DFT results

Y2Cu2O5 (Pna2_1, orthorhombic), point defect Vac_O^{0}, O-rich | DFT-HSE06 | E_form: 3.2 eV
CuTaO3 (R-3c, rhombohedral), point defect Vac_O^{0}, O-rich | DFT-r2SCAN | E_form: 4.5 eV
MnScHf3N5 (Cm), neutral Mn vacancy, Mn-rich | DFT-r2SCAN | E_form: 0.1 eV
Ni19FeO20 (P-1, triclinic), point defect Vac_Ni^{0}, Ni-rich | r²SCAN+U | E_form: 0.6 eV
Cs2CuNbTe4 (Fddd), neutral Cu vacancy, Cu-rich | r²SCAN+rVV10 | E_form: 1.2 eV
Ca8As2S5 (P2_1/c, monoclinic), point defect Vac_S^{0}, S-rich | DFT-r2SCAN | E_form: 5.2 eV
Zr16Au17In15 (I-43m, cubic), point defect Vac_In^{0}, In-rich | DFT-r2SCAN | E_form: 3.3 eV
LuCdAsSe (P3m1), neutral Se vacancy, Se-rich | r²SCAN+rVV10 | E_form: 3.8 eV
Mg2HfTiO6 (R3), neutral O vacancy, O-rich | r²SCAN+U | E_form: 6.9 eV
ScRh2In (Fm-3m, cubic), point defect Vac_In^{0}, In-rich | DFT-r2SCAN | E_form: 3.4 eV
Ba5In3HfTa3O18 (C2/m), neutral In vacancy, In-rich | r²SCANh | E_form: 0.4 eV
Sc4Pt12B (Im-3m, cubic), point defect Vac_Sc^{0}, Sc-rich | DFT-r2SCAN | E_form: 5.2 eV